- bare bixbyite In2O3(111), surface O atom (bonded to 3 In, and to Hf of the adsorbate; 0.1 Å above the adsorbate-free surface's top heavy atom) beside the adsorbed product of the step HfCl4 → HfCl3* + Cl*, coverage 0.56 per nm²: r2SCAN+rVV10 (remark: the product may have lower forms) shortest bond length O-In 2.19 Å, longest bond length O-In 2.39 Å, bond length O-Hf (to the adsorbate) 2.11 Å